Computed values

Within rev-vdW-DF2//r²SCAN+rVV10, the etch step (*O)3ZrF + H2O(g) → (*O)2ZrF(OH)···*OH (H2O adding across the Zr-O back bond; Zr in place of the reacting Si atom) on α-cristobalite SiO2(101) with 4.9 single silanols per nm² (1.63 nm² cell) (remark: r2SCAN+rVV10 missed its lab check on barriers) is found to have an E(TS) − E(adsorbed reactants) of 0.79 eV, an energy of the transition state with respect to the infinitely separated reactants of -0.18 eV and a backward activation energy E_a,b of 0.09 eV.